optB88-vdW predicts that NiGa2 (space group P4/mmm) has a formation energy of -0.18 eV per atom.
DFT (PBEsol) gives Au3AgIn3Sb2 (space group C222) a formation energy of -0.10 eV per atom.
DFT-LDA gives Cd3SbCl3 (space group Pm-3m) a volume of 24.2 Å³ per atom.
DFT (PBEsol) gives Na2TlPSe4 (space group I-42m) a formation energy of -0.56 eV per atom.
HSE06 hybrid DFT predicts that MgCd4S3Se2 (space group R3m) has a calculated band gap of 1.94 eV.
vdW-DF3-opt1 gives YGe (space group P63/mmc) (started as wurtzite) a formation energy of -0.35 eV per atom.
SevenNet-0 (machine-learned potential) predicts that Ba4YAsO8 (space group Cmmm) (remark: without LO-TO splitting) has a highest zone-center phonon frequency of 667 cm⁻¹.
WC predicts that Ca2CdTe3 (space group Immm) has a formation energy of -1.15 eV per atom.
SCAN gives TiVO3 (space group Pm-3m) (remark: not the ground state; doubtful: it includes the strain energy of another functional's geometry) a formation energy of -2.33 eV per atom.
DFT (PBEsol) gives K4IrS4 (space group C2/m) (remark: not the ground state) a net magnetic moment of 0.33 μB per atom.
DFT (PBEsol) gives Mo3TaC2N2 (space group R-3m) (at the lattice parameters of Zr3TaC2N2) a density of states within about 0.2 eV of the Fermi level of 0.755 states/eV per atom.
BEEF-vdW predicts that SnMoS2Se2 (space group Pm) (under an applied pressure of 2 GPa) has a volume of 22.8 Å³ per atom.